Simulation summary

Al-substituting Zr at the [001] symmetric tilt Σ5 (210) grain boundary in CsCl-type NiAl, Γ = 1/0.73 atoms/nm² by PBEsol (remark: not checked against measurements) → Rice-Wang embrittlement energy per solute atom, signed negative for embrittlers and positive for cohesion enhancers, solute at its lowest-energy site on either fracture surface 0.38 eV
P at the fcc Rh Σ9 (221)[1-10] symmetric tilt GB, Γ = 1/0.87 atoms/nm² by RPBE (remark: only its sign in r2SCAN was checked against measurements) → Rice-Wang embrittlement energy per solute atom, signed negative for embrittlers and positive for cohesion enhancers, solute at its lowest-energy site on either fracture surface -0.38 eV
sigma-9 (221)[1-10] symmetric tilt grain boundary in bcc Mo containing Si, Γ = 1/0.89 atoms/nm² by RPBE (remark: only its sign in r2SCAN was checked against measurements) → Rice-Wang embrittlement energy per solute atom, signed negative for embrittlers and positive for cohesion enhancers, solute at its lowest-energy site on either fracture surface -0.05 eV
interstitial O at the coincidence interface of Pnma NiSi(010) with Ta-terminated WC-type TaN(0001), one solute atom per 1.42 nm², matched at 5:19 surface cells, rotated by 7.4°, TaN strained by 3.5% and -3% by RPBE (remark: the same calculation in r2SCAN missed its lab check; an idealized interface, with no sites tried inside the TaN; the conductor would break within itself first) → ΔW_sep per solute atom (Rice-Wang), solute on the TaN fracture surface, negative for embrittlement -2.46 eV
Mn at the coincidence interface of Ru(0001) with N-terminated TiN(111), one solute atom per 1.01 nm², matched at 16:13 surface cells, rotated by 13.9°, TiN strained by 0.3% and 0.3% by RPBE (remark: the same calculation in r2SCAN missed its lab check; an idealized interface, with no sites tried inside the TiN) → ΔW_sep per solute atom (Rice-Wang), solute on the TiN fracture surface, negative for embrittlement -0.14 eV
sulfur substituted for silicon at the (113) twin boundary in C54-structured TiSi₂, boundary solute density of one atom per 0.72 nm², a, b and c assigned from shortest to longest axis by r2SCAN (remark: not checked against measurements; the fracture surfaces are metastable) → Rice-Wang embrittlement energy per solute atom, signed negative for embrittlers and positive for cohesion enhancers, solute at its lowest-energy site on either fracture surface -1.46 eV, ΔW_sep per unit area with the solute on its preferred fracture surface, at the most stable site -0.33 J/m², fracture-surface segregation energy, lowest over the sites of both surfaces, relative to substitutional solute in bulk TiSi₂ (negative = attractive) -1.77 eV
Cu impurity at the Σ5 (310)[001] symmetric tilt grain boundary in face-centered cubic Ir, Γ = 1/0.94 atoms/nm² by r2SCAN (remark: only its sign was checked against measurements) → Δ(2γ_int) per solute atom in the Rice-Wang model, solute in the as-cleaved position (negative = embrittling) -0.31 eV, Δ(2γ_int), solute left at its as-cleaved site -0.05 J/m²
interstitial O at the coincidence interface of C54 TiSi2(001) with Ta-terminated WC-type TaN(0001), one solute in every 1.38 nm², 7:19 surface cells coincident, 4.2° twist, TaN lattice strained by -1.2% and -1.8%, axes ordered from a (shortest) to c (longest) by RPBE (remark: the same calculation in r2SCAN missed its lab check; an idealized interface, with no sites tried inside the TaN; the conductor would break within itself first) → ΔW_sep per solute atom (Rice-Wang), solute on the TiSi₂ fracture surface, negative for embrittlement -0.59 eV
Cl substituting for W at the coincidence interface of tetragonal WSi₂(110) with Ta-terminated WC-type TaN(0001), A = 0.71 nm² per solute, coincidence lattice of 4:9 surface meshes, azimuthal rotation 0.2°, TaN strained by 3.1% and 2.3% by RPBE (remark: the same calculation in r2SCAN missed its lab check; an idealized interface, with no sites tried inside the TaN; the conductor would break within itself first) → ΔW_sep per solute atom (Rice-Wang), solute on the WSi₂ fracture surface, negative for embrittlement -3.50 eV
interstitial boron at the Σ = 5 (210)[001] symmetrical tilt grain boundary in Al₃Sc (L12 structure), Γ = 1/1.12 atoms/nm² by PBEsol (remark: not checked against measurements) → Δ(2γ_int) per solute atom in the Rice-Wang model, solute in the as-cleaved position (negative = embrittling) 0.31 eV
interstitial C at the coincidence interface of Al-terminated θ-CuAl2(001) with O-terminated α-quartz SiO2(0001), one solute atom per 1.08 nm², matched at 3:5 surface cells, rotated by 15°, SiO2 strained by 3.5% and -0.4% by RPBE (remark: the same calculation in r2SCAN missed its lab check; an idealized interface, with no sites tried inside the SiO2; the partner has distorted; the conductor would break within itself first; the fracture surfaces are metastable; the bare oxygen-rich face may have a lower form) → ΔW_sep per solute atom (Rice-Wang), solute on the CuAl₂ fracture surface, negative for embrittlement 0.81 eV
H interstitial solute at the (110) TB in MnP-type NiSi, Γ = 1/0.68 atoms/nm² by PBEsol (remark: not checked against measurements; the fracture surfaces are metastable) → Rice-Wang embrittlement energy per solute atom, signed negative for embrittlers and positive for cohesion enhancers, solute at its lowest-energy site on either fracture surface -1.24 eV
In dopant at the fcc-Cu Σ17[001](410) STGB, Γ = 1/0.79 atoms/nm² by r2SCAN (remark: only its sign was checked against measurements) → Rice-Wang embrittlement energy per solute atom, signed negative for embrittlers and positive for cohesion enhancers, solute at its lowest-energy site on either fracture surface -0.21 eV, ΔW_sep per unit area with the solute on its preferred fracture surface, at the most stable site -0.04 J/m²
Al substituting for Si at the coincidence interface of tetragonal WSi2(110) with Ti-terminated TiN(111), one solute atom per 0.71 nm², matched at 4:9 surface cells, rotated by 0.2°, TiN strained by 1.2% and 0.4% by r2SCAN (remark: this method missed its lab check; an idealized interface, with no sites tried inside the TiN; the conductor would break within itself first) → ΔW_sep per solute atom (Rice-Wang), solute on the TiN fracture surface, negative for embrittlement 1.29 eV, areal change in work of separation caused by the solute (negative if embrittling), solute on the TiN fracture surface 0.29 J/m²
Si on the Rh site at the coincidence interface between RhAl(110) and O-terminated α-quartz SiO₂(0001), A = 1.25 nm² per solute, coincidence lattice of 10:6 surface meshes, azimuthal rotation 0°, SiO₂ strained by 0.9% and -1.1% by r2SCAN (remark: this method missed its lab check; an idealized interface, with no sites tried inside the SiO2; the partner has distorted; the conductor would break within itself first; the fracture surfaces are metastable; the bare oxygen-rich face may have a lower form) → ΔW_sep per solute atom (Rice-Wang), solute on the RhAl fracture surface, negative for embrittlement 1.31 eV, areal change in work of separation caused by the solute (negative if embrittling), solute on the RhAl fracture surface 0.17 J/m²
interfacial Ag in the Cu(111)/N-TiN(111) coincidence interface (N-terminated TiN), A = 0.66 nm² per solute, coincidence lattice of 4:3 surface meshes, azimuthal rotation 30°, TiN strained by -2.4% and -2.4% by RPBE (remark: the same calculation in r2SCAN missed its lab check; an idealized interface, with no sites tried inside the TiN) → Δ(2γ_int) per solute atom in the Rice-Wang model, solute on the Cu fracture surface (negative = embrittling) -0.44 eV
substitutional S on Si sites at the MoSi₂(110)/TiN(111) interface (tetragonal MoSi₂, Ti-terminated TiN), A = 0.71 nm² per solute, coincidence lattice of 4:9 surface meshes, azimuthal rotation 0.1°, TiN strained by 0.9% and 0.6% by r2SCAN (remark: this method missed its lab check; an idealized interface, with no sites tried inside the TiN; the conductor would break within itself first) → ΔW_sep per solute atom (Rice-Wang), solute on the MoSi₂ fracture surface, negative for embrittlement -1.33 eV, areal change in work of separation caused by the solute (negative if embrittling), solute on the MoSi₂ fracture surface -0.30 J/m²
O at the coincidence interface of W(001) with TiN(001), one solute atom per 0.80 nm², matched at 8:9 surface cells, rotated by 45°, TiN strained by -0.2% and -0.2% by RPBE (remark: the same calculation in r2SCAN missed its lab check; an idealized interface, with no sites tried inside the TiN) → ΔW_sep per solute atom (Rice-Wang), solute on the TiN fracture surface, negative for embrittlement -0.36 eV
As substituting for Si at the coincidence interface of tetragonal WSi2(110) with Si-terminated 3C-SiC(111), A = 0.71 nm² per solute, coincidence lattice of 4:9 surface meshes, azimuthal rotation 0.2°, SiC strained by -1.7% and -2.5% by r2SCAN (remark: this method missed its lab check; an idealized interface, with no sites tried inside the SiC) → ΔW_sep per solute atom (Rice-Wang), solute on the WSi₂ fracture surface, negative for embrittlement 0.10 eV, areal change in work of separation caused by the solute (negative if embrittling), solute on the WSi₂ fracture surface 0.02 J/m²
Cl substituting for Al at the Σ3 (112)[1-10] symmetric tilt grain boundary in CsCl-type IrAl, one solute atom per 0.88 nm² by PBEsol (remark: not checked against measurements) → Rice-Wang embrittlement energy per solute atom, signed negative for embrittlers and positive for cohesion enhancers, solute at its lowest-energy site on either fracture surface -3.65 eV
interfacial Sn in the Rh(111)/SiO₂(0001) coincidence interface (crystalline SiO₂, α-quartz structure, O-terminated), A = 0.81 nm² per solute, coincidence lattice of 13:4 surface meshes, azimuthal rotation 13.9°, SiO₂ strained by -1.5% and -1.5% by RPBE (remark: the same calculation in r2SCAN missed its lab check; an idealized interface, with no sites tried inside the SiO2; the fracture surfaces are metastable; the bare oxygen-rich face may have a lower form) → Δ(2γ_int) per solute atom in the Rice-Wang model, solute on the Rh fracture surface (negative = embrittling) -1.10 eV
Cl at the Cu(111)/Ti(0001) coincidence interface, areal solute density 1/0.66 nm⁻², commensurate 4:3 surface cells, θ = 30°, ε(Ti) = -0.6%, -0.6% by r2SCAN (remark: this method missed its lab check; an idealized interface, with no sites tried inside the Ti; a lower, rearranged form isn't counted; the conductor would break within itself first) → Δ(2γ_int) per solute atom in the Rice-Wang model, solute on the Ti fracture surface (negative = embrittling) -4.08 eV, change in ideal work of separation per area, solute remaining on the Ti surface -0.98 J/m²
sigma-9 (114)[1-10] symmetric tilt grain boundary in bcc W containing F, Γ = 1/0.85 atoms/nm² by RPBE (remark: only its sign in r2SCAN was checked against measurements) → Rice-Wang embrittlement energy per solute atom, signed negative for embrittlers and positive for cohesion enhancers, solute at its lowest-energy site on either fracture surface -4.03 eV
interstitial N at the coincidence interface of C54 TiSi2(001) with Si-terminated 3C-SiC(111), one solute in every 0.59 nm², 3:7 surface cells coincident, 10.7° twist, SiC lattice strained by 1.6% and 1%, axes ordered from a (shortest) to c (longest) by PBEsol (remark: the same calculation in r2SCAN missed its lab check; an idealized interface, with no sites tried inside the SiC; includes a transfer of charge that parted faces wouldn't have) → ΔW_sep per solute atom (Rice-Wang), solute on the SiC fracture surface, negative for embrittlement 0.25 eV
P substituting for Mo at the coincidence interface of tetragonal MoSi₂(110) with Ta-terminated WC-type TaN(0001), A = 0.71 nm² per solute, coincidence lattice of 4:9 surface meshes, azimuthal rotation 0.1°, TaN strained by 2.8% and 2.5% by r2SCAN (remark: this method missed its lab check; an idealized interface, with no sites tried inside the TaN; the host has moments that may be an artifact; the conductor would break within itself first) → ΔW_sep per solute atom (Rice-Wang), solute on the TaN fracture surface, negative for embrittlement -3.14 eV, areal change in work of separation caused by the solute (negative if embrittling), solute on the TaN fracture surface -0.71 J/m²
In at the hcp Ru Σ7 (21-30)[0001] symmetric tilt GB, Γ = 1/0.61 atoms/nm² by r2SCAN (remark: only its sign was checked against measurements; the host has moments that may be an artifact) → Δ(2γ_int) per solute atom in the Rice-Wang model, solute in the as-cleaved position (negative = embrittling) -0.66 eV, Δ(2γ_int), solute left at its as-cleaved site -0.17 J/m²
Al substitution for Co at the Σ11 (113)[1-10] symmetric tilt GB in fluorite CoSi₂, Γ = 1/0.94 atoms/nm² by r2SCAN (remark: not checked against measurements; the host has moments that may be an artifact; the fracture surfaces are metastable) → Rice-Wang embrittlement energy per solute atom, signed negative for embrittlers and positive for cohesion enhancers, solute at its lowest-energy site on either fracture surface -1.48 eV, ΔW_sep per unit area with the solute on its preferred fracture surface, at the most stable site -0.25 J/m², fracture-surface segregation energy, lowest over the sites of both surfaces, relative to substitutional solute in bulk CoSi₂ (negative = attractive) -2.36 eV
Cl at the coincidence interface of Cu(111) with N-terminated WC-type TaN(0001), one solute atom per 0.66 nm², matched at 4:3 surface cells, rotated by 30°, TaN strained by -0.6% and -0.6% by RPBE (remark: the same calculation in r2SCAN missed its lab check; an idealized interface, with no sites tried inside the TaN; the fracture surfaces are metastable) → ΔW_sep per solute atom (Rice-Wang), solute on the TaN fracture surface, negative for embrittlement -4.79 eV
Cu at the coincidence-site-lattice interface Ru(0001)/β-Si₃N₄(0001), A = 1.58 nm² per solute, coincidence lattice of 25:3 surface meshes, azimuthal rotation 30°, Si₃N₄ strained by 2.6% and 2.6% by RPBE (remark: the same calculation in r2SCAN missed its lab check; an idealized interface, with no sites tried inside the Si3N4; includes a transfer of charge that parted faces wouldn't have) → ΔW_sep per solute atom (Rice-Wang), solute on the Si₃N₄ fracture surface, negative for embrittlement 0.86 eV
zinc substituted for aluminum at the (112)[1-10] symmetrical tilt grain boundary in theta-CuAl₂, Γ = 1/0.83 atoms/nm² by r2SCAN (remark: not checked against measurements; the fracture surfaces are metastable) → Δ(2γ_int) per solute atom in the Rice-Wang model, solute in the as-cleaved position (negative = embrittling) -0.08 eV, Δ(2γ_int), solute left at its as-cleaved site -0.02 J/m², free-surface segregation energy ΔE_seg^FS in CuAl₂, relative to the solute on a substitutional bulk site, with the solute where cleavage leaves it (negative = segregation favored) -0.40 eV
interstitial O at the coincidence interface of Si-terminated NiSi2(111) with Ti-terminated TiN(111), A = 0.88 nm² per solute, coincidence lattice of 7:12 surface meshes, azimuthal rotation 10.9°, TiN strained by -2.8% and -2.8% by RPBE (remark: the same calculation in r2SCAN missed its lab check; an idealized interface, with no sites tried inside the TiN; the conductor would break within itself first) → ΔW_sep per solute atom (Rice-Wang), solute on the TiN fracture surface, negative for embrittlement -2.53 eV
Sb substituting on the Si site at the (211) twin interface in C11b-type MoSi₂, Γ = 1/0.85 atoms/nm² by RPBE (remark: not checked against measurements) → Rice-Wang embrittlement energy per solute atom, signed negative for embrittlers and positive for cohesion enhancers, solute at its lowest-energy site on either fracture surface -1.83 eV